Crystal & Space group & System & Functional & Result \\
\hline
niobium sulfide (Nb$_{3}$S$_{4}$) & P6$_{3}$/m, No. 176 & He$_\text{i}$ & r2SCAN meta-GGA & binding energy of a single interstitial He atom -0.02 eV; relaxation volume Ω$_{rel}$ of an interstitial helium atom -0.9 Å³; change in total magnetic moment of the cell on adding one He atom 0.00 μ_B \\
Fe2Si4O11 & P-1 & element: Li & the filling of voids (a learned potential's choice of filling) & moles of Li atoms taken up per mole of host formula units 1 \\
Cd$_{3}$Al$_{2}$Si$_{3}$P$_{8}$(010) slab & Pc, No. 7 & - & r2SCAN+rVV10 & ionisation energy 5.7 eV \\
FrScO2 & P4/nmm & - & r2SCAN+rVV10 & shear modulus of elasticity 24 GPa; Young's modulus (Y) 62 GPa \\